First-principles data

Q: What does r²SCAN give for perovskite YGaO3 in Pnma?
A: The formation energy per atom is -3.0 eV per atom.